First-principles data

r2SCAN gives a neutral Sn-on-Si antisite (next to 2 C and 2 Ge) in SnSi7C2Ge6 in Imm2 (32-atom cell) a density of states within about 0.4 eV of the Fermi energy of 0.176 states/eV per atom.